Computed values

* Si2BC2P (space group Cmc21), H_i: r²SCAN+rVV10, against HSE06's band edges donor ionization energy ΔED from the conduction band edge 0.83 eV, acceptor charge transition level referenced to the VBM 1.61 eV, min(ET − EV, EC − ET) for the deepest defect level 0.83 eV, ΔE_form(H_i, q = +1) at the VBM 1.18 eV
* sodium niobate (space group P212121), V_Na: r²SCAN, against HSE06's band edges donor ionization energy ΔED from the conduction band edge 2.69 eV, acceptor charge transition level referenced to the VBM 1.00 eV, min(ET − EV, EC − ET) for the deepest defect level 1.00 eV
* hexagonal La2O3 (space group P-3m1), N on O's site: r²SCAN, against HSE06's band edges donor ionization energy ΔED from the conduction band edge 3.54 eV, depth of the deepest energy level introduced by nitrogen 2.30 eV, acceptor charge transition level referenced to the VBM 2.30 eV
* SbSi2As9Te3Se3 (space group R3), interstitial H: r²SCAN+rVV10, against HSE06's band edges (remark: relaxed again to a c axis 7% shorter than its try's) donor ionization energy ΔED from the conduction band edge 0.63 eV, acceptor charge transition level referenced to the VBM 0.43 eV, min(ET − EV, EC − ET) for the deepest defect level 0.43 eV, formation energy of interstitial H⁺ with the Fermi level at the valence band maximum (H2 gas reference) 0.74 eV
* CuHgBe2GaTe5 (space group C2221), H_i: r²SCAN+rVV10, against HSE06's band edges donor ionization energy ΔED from the conduction band edge 0.96 eV, acceptor charge transition level referenced to the VBM 0.52 eV, min(ET − EV, EC − ET) for the deepest defect level 0.52 eV, ΔE_form(H_i, q = +1) at the VBM 1.43 eV
* Zn2PCl (space group Pna21), Li on Zn's site: r²SCAN, against HSE06's band edges donor ionization energy ΔED from the conduction band edge 1.89 eV, acceptor charge transition level referenced to the VBM 1.17 eV, min(ET − EV, EC − ET) for the deepest defect level 1.17 eV
* Mg5Zn2O7 (space group C2/m), F_i: r²SCAN, against HSE06's band edges donor ionization energy ΔED from the conduction band edge 2.24 eV, acceptor charge transition level referenced to the VBM 2.37 eV, min(ET − EV, EC − ET) for the deepest defect level 2.24 eV
* SrB5C2N2H3 (space group Cmc21), Be on B's site: r²SCAN, against HSE06's band edges donor ionization energy ΔED from the conduction band edge 1.41 eV, acceptor charge transition level referenced to the VBM 1.05 eV, min(ET − EV, EC − ET) for the deepest defect level 1.05 eV
* 2H-SnS2 (space group P-3m1), P on S's site: r²SCAN+rVV10, against HSE06's band edges donor ionization energy ΔED from the conduction band edge 1.28 eV
* NaLi2Sb (space group Fm-3m), H_i: r²SCAN, against HSE06's band edges donor ionization energy ΔED from the conduction band edge 0.53 eV, acceptor charge transition level referenced to the VBM 0.69 eV, min(ET − EV, EC − ET) for the deepest defect level 0.53 eV, ΔE_form(H_i, q = +1) at the VBM 1.30 eV
* perovskite cadmium hafnate, H_i: r²SCAN, against HSE06's band edges donor ionization energy ΔED from the conduction band edge 0.02 eV, acceptor charge transition level referenced to the VBM 4.03 eV, min(ET − EV, EC − ET) for the deepest defect level 0.02 eV, formation energy of interstitial H⁺ with the Fermi level at the valence band maximum (H2 gas reference) -2.05 eV
* Ba3Ge8Si4O27 (space group C2), Cr_Ge: r²SCAN, against HSE06's band edges donor ionization energy ΔED from the conduction band edge 3.35 eV, acceptor charge transition level referenced to the VBM 3.73 eV, min(ET − EV, EC − ET) for the deepest defect level 2.18 eV
* reidite-type hafnium silicate, Ag_i: r²SCAN, against HSE06's band edges donor ionization energy ΔED from the conduction band edge 1.47 eV, acceptor charge transition level referenced to the VBM 5.26 eV, min(ET − EV, EC − ET) for the deepest defect level 2.54 eV
* ordered InAs0.125P0.875 (space group F-43m), H_i: r²SCAN+rVV10, against HSE06's band edges donor ionization energy ΔED from the conduction band edge 0.18 eV, acceptor charge transition level referenced to the VBM 1.09 eV, min(ET − EV, EC − ET) for the deepest defect level 0.18 eV, ΔE_form(H_i, q = +1) at the VBM 0.89 eV
* CdZnSi2As4 (space group I-4), H_i: r²SCAN+rVV10, against HSE06's band edges donor ionization energy ΔED from the conduction band edge 0.89 eV, acceptor charge transition level referenced to the VBM 0.87 eV, min(ET − EV, EC − ET) for the deepest defect level 0.87 eV, ΔE_form(H_i, q = +1) at the VBM 0.98 eV
* BaAu2SiSe4 (space group I222), H_i: r²SCAN+rVV10, against HSE06's band edges donor ionization energy ΔED from the conduction band edge 1.28 eV, acceptor charge transition level referenced to the VBM 0.08 eV, min(ET − EV, EC − ET) for the deepest defect level 0.08 eV, ΔE_form(H_i, q = +1) at the VBM 1.53 eV
* Mo2SiSe2S4 (space group P21/c), H_i: r²SCAN+rVV10, against HSE06's band edges donor ionization energy ΔED from the conduction band edge 0.33 eV, acceptor charge transition level referenced to the VBM 1.22 eV, min(ET − EV, EC − ET) for the deepest defect level 0.33 eV, ΔE_form(H_i, q = +1) at the VBM 0.95 eV
* Ga3O4F (space group Pnnm), interstitial H: r²SCAN, against HSE06's band edges donor ionization energy ΔED from the conduction band edge 0.52 eV, acceptor charge transition level referenced to the VBM 4.29 eV, min(ET − EV, EC − ET) for the deepest defect level 0.52 eV, formation energy of interstitial H⁺ with the Fermi level at the valence band maximum (H2 gas reference) -2.56 eV
* Ag3Hg2Al3Te8 (space group P-4), H_i: r²SCAN+rVV10, against HSE06's band edges donor ionization energy ΔED from the conduction band edge 0.63 eV, acceptor charge transition level referenced to the VBM 0.74 eV, min(ET − EV, EC − ET) for the deepest defect level 0.63 eV, ΔE_form(H_i, q = +1) at the VBM 1.00 eV
* TaMo4ReS12 (space group P-6), H_i: a hydrogen-like model (on r²SCAN+rVV10's band mass) (remark: a hydrogen-like estimate) donor ionization energy ΔED from the conduction band edge 0.05 eV, min(ET − EV, EC − ET) for the deepest defect level 0.05 eV
* Ga3AlSbAs3 (space group Pmm2), interstitial H: r²SCAN, against HSE06's band edges donor ionization energy ΔED from the conduction band edge 0.65 eV, acceptor charge transition level referenced to the VBM 0.43 eV, min(ET − EV, EC − ET) for the deepest defect level 0.43 eV, ΔE_form(H_i, q = +1) at the VBM 1.60 eV
* Ca12Ga8Al3Si12AsN36 (space group P1), B_Si: r²SCAN, against HSE06's band edges donor ionization energy ΔED from the conduction band edge 1.51 eV, min(ET − EV, EC − ET) for the deepest defect level 1.39 eV, acceptor charge transition level referenced to the VBM 1.39 eV
* CuBe2InTe4 (space group I-42m), H_i: r²SCAN, against HSE06's band edges donor ionization energy ΔED from the conduction band edge 0.98 eV, acceptor charge transition level referenced to the VBM 0.59 eV, min(ET − EV, EC − ET) for the deepest defect level 0.59 eV, ΔE_form(H_i, q = +1) at the VBM 1.41 eV
* antiferrodistortive strontium titanate, Rb_Sr: r²SCAN, against HSE06's band edges donor ionization energy ΔED from the conduction band edge 3.20 eV, acceptor transition level of the dopant relative to the valence-band maximum 0.24 eV, min(ET − EV, EC − ET) for the deepest defect level 0.24 eV